DFT results

crystal  symmetry  functional  result
Ni8Zn3Ga3Sn10  R3m  r2SCAN meta-GGA  total magnetic moment per atom 0.00 Bohr magnetons per atom
wurtzite-derived Zn3MoN4  -  DD-r2SCANH with spin-orbit coupling  calculated electronic band gap 3.58 eV
Na4Mo3Te5  P21/c  r2SCAN meta-GGA  calculated electronic band gap 0.20 eV
LaScS3  No. 62  HSE06 hybrid DFT  total magnetic moment per atom 0.00 Bohr magnetons per atom
tetragonal LaOF  P4/nmm  HSE06 hybrid DFT  calculated direct gap E_g^dir 6.45 eV
Na3Sr2TaO6  No. 12  r2SCAN meta-GGA  cell volume per atom 14.3 Å^3/atom
ZrRe4Ge2  No. 136  r2SCAN meta-GGA  total magnetic moment per atom 0.00 Bohr magnetons per atom
Ba8Hf6O19  No. 123  r2SCAN meta-GGA  crystal elongation from the Wulff construction 1; flatness of the equilibrium crystal shape 2.04; Wulff area fraction of the main facet family 51 %; surface energy weighted by Wulff facet area fractions 0.84 J m-2